Q: What does optB88-vdW give for a thin (0001)-oriented layer of Ru (with a thickness of about 11 Å)?
A: The E_vac − EF is 5.19 eV.

Task: estimate the SCAN result for ordered Sn0.5Ge0.5S0.5Se1.5 (space group Pm).
Answer: hole conductivity effective mass (directional harmonic mean) 0.547 m0

Q: What does PBE give for the neutral V_O defect (site 5 of 8) in ordered Mg0.125Cd0.375Zn0.5O (space group P3m1) (48-atom supercell)?
A: The average outward relaxation of the first-neighbor shell around the defect is -0.120 Å and the max. displacement of host atoms is 0.500 Å.

Task: estimate the r²SCAN result for a neutral Cr vacancy in spinel CoCr2O4 (space group Fd-3m) (28-atom cell).
Answer: average outward relaxation of the first-neighbor shell around the defect 0.194 Å and max. displacement of host atoms 0.225 Å

Q: What does r²SCAN give for the Hg_Cd defect (site 2 of 3) in BaCd11 (space group I41/amd) (sublattice concentration 1/22)?
A: The substitution energy E_sub is 0.11 eV.

Task: estimate the rev-vdW-DF2 result for the neutral V_Te defect in MoSeTe (space group P-3m1) (relative to the pure elements, supercell of 24 atoms).
Answer: energy of formation 2.47 eV

Q: What does r²SCAN give for Bi substituting for Sn in rock-salt SnSe (space group Fm-3m) (25% Bi)?
A: The lattice parameter a is 6.057 Å, the mean dopant–neighbour distance over the 6 closest atoms is 3.028 Å and the relative variation of the volume per atom is 1.926 %.

Task: estimate the PBE result for a (100)-oriented surface of Ga3AsSb2 (space group I-4m2) (10.6 Å thin film).
Answer: CBM depth below vacuum 4.07 eV

Q: What does HSE06@PBE give for the S_N defect (site 5 of 8) in GeSi2N4 (space group Pm) (sublattice concentration 1/16)?
A: The calculated maximum gap around the Fermi energy is 2.145 eV, the calculated ε(lowest unoccupied) − ε(highest occupied) is 1.351 eV, the cell spin magnetic moment is 1 μB and the highest spin magnetic moment among all atomic sites is 0.070 μB.

Q: What does LDA give for MoReS2Se2 (space group P21/m) (remark: doubtful: it includes the strain energy of another functional's geometry)?
A: The formation energy is -0.63 eV/atom.

Q: What does MACE-MPA-0 (machine-learned potential) give for the neutral Ge_Si defect (next to 4 Ge) in Ge5Si2 (space group P-1) (28-atom supercell, Ge-rich conditions)?
A: The energy of formation is 0.00 eV.

Task: estimate the PBE result for a (110)-oriented surface of NiRhCuAl (space group Pmm2) (4.3 Å thin film) (remark: doubtful: it includes the strain energy of another functional's geometry).
Answer: surface energy σ 1.34 J/m^2

Task: estimate the LDA result for W2MoSi6 (space group C222) (remark: doubtful: it includes the strain energy of another functional's geometry).
Answer: formation energy -0.43 eV/atom

Q: What does PBEsol give for a (010)-oriented surface of PdSeS (space group P212121) (11.5 Å thin film)?
A: The avg. NN distance rNN is 2.271 Å, the extent of the slab's atomic coordinates along the surface normal is 10.37 Å and the minimum atomic pair distance r_min is 2.226 Å.

Q: What does PBEsol give for a (110)-oriented surface of CoNiCu (space group I4mm) (3.5 Å thin film)?
A: The E_vac − EF is 4.90 eV.

Q: What does PBEsol give for Pt2Sn3 (space group P63/mmc)?
A: The lattice parameter a is 4.356 Å and the lattice constant c is 13.00 Å.
In experiments on it, a = 4.33, c = 12.97 Å.